Calculated properties

crystal	symmetry	functional	remark	bulk elastic modulus [GPa]
Br$_{3}$Ca$_{2}$O$_{2}$	C2/m	GGA-PBEsol	-	15
Cu$_{2}$SbTe	P$\bar{6}$m2	GGA-PBEsol	-	93
LaLuPt$_{2}$	Amm2	PET-MAD-S 1.6 (machine-learned potential)	-	92
Pt$_{2}$Ta$_{5}$V	P$\bar{4}$m2	GGA-PBEsol	-	240
PdSiY$_{2}$	Amm2	PET-OMAD-S (machine-learned potential)	-	84
BaSr2In	I4/mmm	HISS	-	16
Al$_{4}$AsNP$_{2}$	Pm	GFN1-xTB (tight binding)	-	71
NiPd$_{5}$Ti$_{2}$	I4/mmm	GGA-PBEsol	-	209
AgO$_{2}$Sb	C2/c	vdW-DF2	doubtful: the cell is unstable against strain in DFT	27
KNbO$_{4}$Rb$_{2}$	I$\bar{4}$2m	SevenNet-l3i5+D3(BJ) (machine-learned potential)	-	35
Fe7Pd	R-3m	EAM (force field)	-	177
Cu2InGaTe2Se2	P1	PET-OMAD-S (machine-learned potential)	-	56
Ti3HfAl8	P3m1	GGA-PBEsol	-	119
Au$_{2}$GaZr	I4/mmm	PET-OMAD-S (machine-learned potential)	-	132
ordered KMgP$_{0.5}$As$_{0.5}$	P4mm	GGA-PBEsol	-	31
Cl$_{4}$CuLi$_{3}$	R3m	PET-OMat-S (machine-learned potential)	-	30
AsBa$_{2}$CaNa$_{3}$P$_{2}$	Amm2	PET-MAD-S 1.6 (machine-learned potential)	-	37
Ag$_{4}$Cu$_{2}$Ga	I4/mmm	GGA-PBEsol	-	113
Cu$_{2}$Mg$_{3}$NiY$_{6}$	Cmmm	MACE-MPA-0 (machine-learned potential)	-	51
MoN$_{2}$Zn	P6$_{3}$/mmc	GGA-PBEsol	-	277
S$_{5}$TeZr$_{3}$	P3m1	rVV10	-	36
Lu$_{2}$O$_{7}$TaY	Cmcm	GGA-PBEsol	-	178
Fe2Pd	Fd-3m	PET-OMat-S (machine-learned potential)	-	146
Al$_{3}$AsP$_{2}$	I$\bar{4}$m2	PET-MAD-S 1.6 (machine-learned potential)	-	75
LaNi5Al2	I4/mmm	HSE	-	124
AuI$_{7}$Sn$_{2}$	P$\bar{1}$	GGA-PBEsol	-	15
ordered ZrSi$_{1.5}$Ge$_{0.5}$C$_{2}$	I$\bar{4}$m2	GGA-PBEsol	-	146
GePdPtSi	Pmn2$_{1}$	GGA-PBEsol	-	166
TiZnZr$_{2}$	P4/mmm	PET-MAD-S 1.6 (machine-learned potential)	-	93
AlTa$_{5}$	Cmmm	GGA-PBEsol	-	192
AsGa$_{3}$In$_{3}$Sb$_{5}$	P3m1	GGA-PBEsol	-	48
Bi$_{3}$La$_{3}$Se$_{2}$TeY$_{3}$	Cm	PET-MAD-S 1.6 (machine-learned potential)	-	55